DFT results

According to PBEsol on HSE06 geometries, Ti on Si's site next to interstitial O in 4H-SiC (P63mc) (4H polytype, charge +1, spin 1/2, on the quasi-cubic site of Si, about Cs symmetry, nucleus: Ti with 1 O at 1.93 Å and 5 C at 1.97 to 2.83 Å, part of the defect, 2.35 Å from the atom with the most spin) (remark: transition-metal guests' couplings missed their lab check; the orbital term is left out, and may be large) has a ⁴⁷Ti anisotropic hyperfine coupling b (A∥ = a + 2b) of 2.34 MHz. At the PBEsol on HSE06 geometries level, S on O's site next to Ti on Hf's site in monoclinic HfO2 (P21/c) (charge -2, spin 1, on the O site with 3 Hf at a mean 2.08 Å, about C1 symmetry, nucleus: Ti with 6 O at 2.16 to 2.31 Å and 1 S at 2.33 Å, part of the defect and with the most spin) (remark: transition-metal guests' couplings missed their lab check; the orbital term is left out, and may be large) shows a ⁴⁷Ti anisotropic hyperfine coupling b (A∥ = a + 2b) of -2.74 MHz.